Calculated properties

Boltzmann equation in r²SCAN, with Zr's mass set to 300 run on Zr2N2Se [P63/mmc], temperature: 300, mass of: Zr, mass: 300.0 finished: wave-like tunneling fraction of the lattice thermal conductivity at room temperature from the Boltzmann transport equation in r2SCAN with the mass of one element altered = 1 %, r2SCAN BTE 4ph share of heat-carrying phonon scattering at room temperature with mass substitution on one element = 3 %, phonon mean free path at 50% cumulative lattice thermal conductivity at room temperature (BTE, r2SCAN, one element's mass changed) = 44.0 nm
Boltzmann equation in r²SCAN, with Y's mass set to 175 run on LuYAl2O6 [Pmc21], temperature: 300, grain: 20, mass of: Y, mass: 175.0 finished: wave-like tunneling fraction of the lattice thermal conductivity at room temperature from the Boltzmann transport equation in r2SCAN with the mass of one element altered = 5 %, r2SCAN BTE 4ph share of heat-carrying phonon scattering at room temperature with mass substitution on one element = 5 %, phonon mean free path at 50% cumulative lattice thermal conductivity at room temperature (BTE, r2SCAN, one element's mass changed) = 96.8 nm, κl,avg (T = 300 K, grain size 20 nm, BTE/r2SCAN, mass of one species altered) = 3.60 W/m·K
Boltzmann equation in r²SCAN+rVV10, with Sr's mass set to 40.1 run on SrCaAs2 [P-62m], temperature: 300, grain: 50, mass of: Sr, mass: 40.1 finished: wave-like tunneling fraction of the lattice thermal conductivity at room temperature from the Boltzmann transport equation in r2SCAN with the mass of one element altered = 5 %, r2SCAN BTE 4ph share of heat-carrying phonon scattering at room temperature with mass substitution on one element = 5 %, phonon mean free path at 50% cumulative lattice thermal conductivity at room temperature (BTE, r2SCAN, one element's mass changed) = 38.7 nm, κl,avg (T = 300 K, grain size 50 nm, BTE/r2SCAN, mass of one species altered) = 2.55 W/m·K
Boltzmann equation in r²SCAN, with Be's mass set to 65.4 run on KBeSb [P-6m2], temperature: 300, grain: 50, mass of: Be, mass: 65.4 finished: wave-like tunneling fraction of the lattice thermal conductivity at room temperature from the Boltzmann transport equation in r2SCAN with the mass of one element altered = 1 %, r2SCAN BTE 4ph share of heat-carrying phonon scattering at room temperature with mass substitution on one element = 12 %, phonon mean free path at 50% cumulative lattice thermal conductivity at room temperature (BTE, r2SCAN, one element's mass changed) = 36.6 nm, κl,avg (T = 300 K, grain size 50 nm, BTE/r2SCAN, mass of one species altered) = 3.47 W/m·K
Boltzmann equation in r²SCAN, with Rb's mass set to 43 run on Rb2Cd3O4 [C2/c], temperature: 300, mass of: Rb, mass: 43.0 finished: wave-like tunneling fraction of the lattice thermal conductivity at room temperature from the Boltzmann transport equation in r2SCAN with the mass of one element altered = 31 %, r2SCAN BTE 4ph share of heat-carrying phonon scattering at room temperature with mass substitution on one element = 15 %, phonon mean free path at 50% cumulative lattice thermal conductivity at room temperature (BTE, r2SCAN, one element's mass changed) = 4.4 nm
Boltzmann equation in r²SCAN+rVV10, with K's mass set to 73 run on KTeSe [I-42d], temperature: 300, mass of: K, mass: 73.0 finished: wave-like tunneling fraction of the lattice thermal conductivity at room temperature from the Boltzmann transport equation in r2SCAN with the mass of one element altered = 50 %, r2SCAN BTE 4ph share of heat-carrying phonon scattering at room temperature with mass substitution on one element = 17 %, phonon mean free path at 50% cumulative lattice thermal conductivity at room temperature (BTE, r2SCAN, one element's mass changed) = 9.0 nm